## Zn2SeTe in R3m, -1% biaxial strain in the (0001) plane
DFT-PBE results
lattice constant a: 4.178 Å
lattice parameter c: 20.77 Å
density: 5.352 g cm⁻³
average nearest-neighbor distance ⟨d_NN⟩: 2.525 Å
smallest first-neighbour distance of tellurium: 2.613 Å
longest Te bond length in the first coordination shell: 2.670 Å

## ZrTiSe4 in P2/m, +0.5% biaxial strain in the (100) plane
PBE+D3(BJ) results
lattice constant a: 5.909 Å
length of lattice vector b: 3.631 Å
lattice parameter c: 6.296 Å
density: 5.593 g cm⁻³
average nearest-neighbor distance ⟨d_NN⟩: 2.589 Å
smallest first-neighbour distance of selenium: 2.573 Å

## CoNiO4, two-dimensional (2D) nanosheet
DFT-PBEsol results
lattice constant a: 2.788 Å
length of lattice vector b: 4.828 Å
average nearest-neighbor distance ⟨d_NN⟩: 1.854 Å
thickness between the outermost atoms: 1.859 Å
smallest first-neighbour distance of nickel: 1.860 Å
longest Ni bond length in the first coordination shell: 1.861 Å

## PbAl2ZrO6 in Imm2, -4.5% biaxial strain in the (010) plane
DFT-PBEsol results
lattice constant a: 5.130 Å
length of lattice vector b: 7.858 Å
lattice parameter c: 5.027 Å
density: 7.349 g cm⁻³
average nearest-neighbor distance ⟨d_NN⟩: 1.925 Å
smallest first-neighbour distance of lead: 2.293 Å

## Sc2InN3 in I4/mmm, +1.5% uniaxial strain along [110]
DFT-r2SCAN results
lattice constant a: 3.241 Å
lattice parameter c: 13.70 Å
density: 5.697 g cm⁻³
average nearest-neighbor distance ⟨d_NN⟩: 2.230 Å
smallest first-neighbour distance of scandium: 2.209 Å
longest Sc bond length in the first coordination shell: 2.313 Å

## In5PAs4 in I-4, +1% biaxial strain in the (001) plane
DFT-PBEsol results
lattice constant a: 9.652 Å
lattice parameter c: 5.975 Å
density: 5.398 g cm⁻³
average nearest-neighbor distance ⟨d_NN⟩: 2.601 Å
smallest first-neighbour distance of arsenic: 2.638 Å
longest As bond length in the first coordination shell: 2.643 Å

## CoVSe4 in Cmmm, at 7.5 GPa
DFT (LDA) results
lattice constant a: 7.690 Å
length of lattice vector b: 7.852 Å
lattice parameter c: 3.391 Å
density: 6.906 g cm⁻³
average nearest-neighbor distance ⟨d_NN⟩: 2.283 Å
smallest first-neighbour distance of selenium: 2.269 Å

## Fe3Co3Si2 in R3m
DFT-PBEsol results
lattice constant a: 3.933 Å
lattice parameter c: 19.28 Å
density: 7.721 g cm⁻³
average nearest-neighbor distance ⟨d_NN⟩: 2.401 Å
smallest first-neighbour distance of silicon: 2.399 Å
longest Si bond length in the first coordination shell: 2.422 Å

## Tl2AuNiBi2 in Pna21
DFT-PBE results
lattice constant a: 6.760 Å
length of lattice vector b: 14.18 Å
lattice parameter c: 6.621 Å

## SrZrI2 in P-3m1
DFT-PBEsol results
lattice constant a: 3.772 Å
lattice parameter c: 9.247 Å
density: 6.304 g cm⁻³
average nearest-neighbor distance ⟨d_NN⟩: 3.075 Å

## Sn2GeSi3N8 in Pm
DFT-PBEsol results
lattice constant a: 7.922 Å
length of lattice vector b: 3.099 Å
lattice parameter c: 7.980 Å
density: 4.826 g cm⁻³
average nearest-neighbor distance ⟨d_NN⟩: 1.801 Å
β (conventional cell): 117.2 deg

## Hf2SSe2Te in P3m1, +1.2% biaxial strain in the (0001) plane
PBE+D3(BJ) results
lattice constant a: 3.755 Å
lattice parameter c: 12.27 Å
density: 7.477 g cm⁻³
average nearest-neighbor distance ⟨d_NN⟩: 2.666 Å
smallest first-neighbour distance of tellurium: 2.878 Å
longest Te bond length in the first coordination shell: 2.878 Å